DFT results

## wurtzite AlN [P63mc], Mn on Al's site, charge 0, spin 2, about C3v symmetry, nucleus: Al with 4 N at 1.89 to 1.90 Å, 3.06 Å from the atom with the most spin, mean of 3 alike
r²SCAN on HSE06 geometries results
remark: the isotropic part lacks core polarization
isotropic ²⁷Al hyperfine coupling a: 1.88 MHz
axial ²⁷Al hyperfine coupling b (A∥ = a + 2b): 0.68 MHz

## α-aluminium oxide [#167], Co interstitial, charge +2, spin 3/2, about Ci symmetry, nucleus: Al with 6 O at 1.82 to 1.99 Å and 1 Co at 2.25 Å, 2.25 Å from the atom with the most spin, mean of 2 alike
r²SCAN on HSE06 geometries results
remark: the isotropic part lacks core polarization
isotropic ²⁷Al hyperfine coupling a: -6.45 MHz
axial ²⁷Al hyperfine coupling b (A∥ = a + 2b): 1.10 MHz